Computed values

1. rock salt AlN with Hf on 2.08% of the cation sites and C on 2.08% of the anion sites, stress-free, one quasi-random Al47HfCN47 cell: HSE06 on r²SCAN+rVV10 geometries (remark: the same calculation in r2SCAN+rVV10 missed its lab check) energy relative to the wurtzite phase 294.1 meV per formula unit
2. AlN:Zn,Ge (25 and 25 cat%, respectively), layered hexagonal structure with the layers fixed flat, zero stress, one Al$_{24}$Zn$_{12}$Ge$_{12}$N$_{48}$ special quasirandom structure (SQS): LDA (remark: not checked against measurements) energy relative to the wurtzite phase 350.3 meV per formula unit
3. BeO:Zn (50 cat%), layered hexagonal structure with the layers fixed flat, zero stress, one Be$_{24}$Zn$_{24}$O$_{48}$ special quasirandom structure (SQS): r2SCAN (remark: not checked against measurements) energy relative to the wurtzite phase 236.2 meV per formula unit
4. NaCl-type GaN with 4.17% Zn and 4.17% Sn substitution on the cation sublattice, zero stress, one Ga$_{44}$Zn$_{2}$Sn$_{2}$N$_{48}$ special quasirandom structure (SQS): r²SCAN+rVV10 (remark: this method missed its lab check) energy relative to the wurtzite phase 846.8 meV per formula unit
5. ZnO:Li,Y (8.33 and 8.33 cat%, respectively), layered hexagonal structure with the layers fixed flat, zero stress, one Zn$_{40}$Li$_{4}$Y$_{4}$O$_{48}$ special quasirandom structure (SQS): LDA (remark: not checked against measurements) energy relative to the wurtzite phase 72.9 meV per formula unit
6. GaN:Mg,Mo (12.5 and 4.17 cat%, respectively), layered hexagonal structure with the layers fixed flat, zero stress, one Ga$_{40}$Mg$_{6}$Mo$_{2}$N$_{48}$ special quasirandom structure (SQS): PBEsol (remark: not checked against measurements) energy relative to the wurtzite phase 312.7 meV per formula unit
7. boron and gadolinium co-doped zinc blende AlN, 8.33 at.% B and 8.33 at.% Gd on the cation sublattice, zero stress, one Al$_{40}$B$_{4}$Gd$_{4}$N$_{48}$ special quasirandom structure (SQS): PBEsol (remark: not checked against measurements) energy relative to the wurtzite phase 44.2 meV per formula unit
8. AlN:Li,Hf (8.33 and 16.7 cat%, respectively), layered hexagonal structure with the layers fixed flat, zero stress, one Al$_{36}$Hf$_{8}$Li$_{4}$N$_{48}$ special quasirandom structure (SQS): r2SCAN (remark: not checked against measurements) energy relative to the wurtzite phase 109.5 meV per formula unit
9. NaCl-type AlN with 4.17% Be and 4.17% Ge substitution on the cation sublattice, zero stress, one Al$_{44}$Be$_{2}$Ge$_{2}$N$_{48}$ special quasirandom structure (SQS): r2SCAN (remark: the same calculation in r2SCAN+rVV10 missed its lab check) energy relative to the wurtzite phase 399.6 meV per formula unit
10. zinc blende GaN with Sr on 12.5% of the cation sites and Ge on 12.5% of the cation sites, stress-free, one quasi-random Ga36Sr6Ge6N48 cell: LDA (remark: not checked against measurements) energy relative to the wurtzite phase 3.3 meV per formula unit
11. NaCl-type AlN with 8.33% Ga and 8.33% Gd substitution on the cation sublattice, zero stress, one Al$_{40}$Ga$_{4}$Gd$_{4}$N$_{48}$ special quasirandom structure (SQS): LDA (remark: the same calculation in r2SCAN+rVV10 missed its lab check) energy relative to the wurtzite phase 317.1 meV per formula unit
12. NaCl-type AlN with 16.7% Ca and 16.7% Ge substitution on the cation sublattice, zero stress, one Al$_{32}$Ca$_{8}$Ge$_{8}$N$_{48}$ special quasirandom structure (SQS): LDA (remark: the same calculation in r2SCAN+rVV10 missed its lab check) energy relative to the wurtzite phase 319.7 meV per formula unit